First-principles data

| formula | symmetry | theory | result |
|---|---|---|---|
| Cu8Au2Ge | C2/m | r2SCAN | ε_2^inter(0.5 eV) 129; ε_2^inter(0.75 eV) 52; ε_2^inter(1 eV) 35; ε_2^inter(1.25 eV) 26; ε_2^inter(1.5 eV) 19; ε_2^inter(2 eV) 14 |
| ScMgPd2 | Fm-3m | r2SCAN | ε_2^inter(0.5 eV) 46; ε_2^inter(0.75 eV) 12; ε_2^inter(1 eV) 5.0; ε_2^inter(1.25 eV) 2.6; ε_2^inter(1.5 eV) 1.9; ε_2^inter(2 eV) 8.8 |
| Y8NTe3S3 | R-3m | r2SCAN+rVV10 | ε_2^inter(0.5 eV) 33; ε_2^inter(0.75 eV) 32; ε_2^inter(1 eV) 26; ε_2^inter(1.25 eV) 20; ε_2^inter(1.5 eV) 16; ε_2^inter(2 eV) 10 |
| ε-Ag3Sn | - | r2SCAN | ε_2^inter(3 eV) 10; ε_2^inter(5 eV) 3.7 |
| ordered Zr4.5Ti0.5In | P4/mmm | r2SCAN | ε_2^inter(3 eV) 14; ε_2^inter(5 eV) 6.5 |
| Hf3Pd4 | R-3 | r2SCAN | ε_2^inter(3 eV) 10; ε_2^inter(5 eV) 11 |
| Sr2AuZn4Al3 | P-4m2 | r2SCAN | ε_2^inter(0.5 eV) 82; ε_2^inter(0.75 eV) 41; ε_2^inter(1 eV) 27; ε_2^inter(1.25 eV) 22; ε_2^inter(1.5 eV) 18; ε_2^inter(2 eV) 18 |
| Ta3Mn2Rh | P4/mmm | r2SCAN | ε_2^inter(3 eV) 25; ε_2^inter(5 eV) 15 |